HSE06 run on zinc diarsenide (Pa-3) (remark: doubtful: it includes the strain energy of another functional's geometry) finished: energy relative to the P-3m1 structure = 35.28 meV/atom
r²SCAN+rVV10 run on MoCoGaC (P-6m2) finished: energy relative to the P-3m1 structure = 17.95 meV/atom
LDA run on Zn2InSb2 (Fmm2) (remark: doubtful: it includes the strain energy of another functional's geometry) finished: energy relative to the P-3m1 structure = 46.18 meV/atom